Calculated properties

## Co2 Pt1 Si6 [Immm]
GGA-PBE results
density of states within about 0.2 eV of the Fermi energy: 0.301 states/eV per atom